Calculated properties

According to HSE06, Ca2NbO4 (Pbam) has a calculated Eg (direct) of 1.89 eV and a calculated energy gap including spin-orbit interaction of 1.87 eV.